r²SCAN run on tetragonal IrRh6In (No. 123) finished: average volume per atom = 14 Å³ per atom